## transfer of a N(CH3)2 ligand from adsorbed Mo((CH3)3CN)2(N(CH3)2)2 to the Mo(321) surface, giving Mo((CH3)3CN)2(N(CH3)2)* + N(CH3)2*, with 7.8 H atoms per nm² already adsorbed, 1.67 nm² cell
RPBE//rev-vdW-DF2 results
remark: the barrier may be far too high, as the path may not begin at the reactant's lowest pose; the saddle has no imaginary mode on a rigid slab
energy of the transition state relative to the gas-phase reactant: 0.95 eV
energy of the transition state less that on the clean surface, both relative to the gas: 1.13 eV

## the reaction H2* → 2 H* on Rh(211) precovered with 2.2 hfac per nm², 1.78 nm² cell, hfac: hexafluoroacetylacetonate
rev-vdW-DF2 results
remark: this method missed its lab check on clean surfaces' barriers; the search may have missed a lower arrangement of the layer; any barrier to entering the layer is left out
energy of the transition state relative to the gas-phase reactant: -0.30 eV

## SiH2F2* → SiH2F* + F* on Ir(100)
rev-vdW-DF2 results
remark: this method missed its lab check; it probably has a faster way to split; only an estimate, as no saddle converged; a reactant or product has no intact minimum
energy of the transition state relative to the gas-phase reactant: -0.23 eV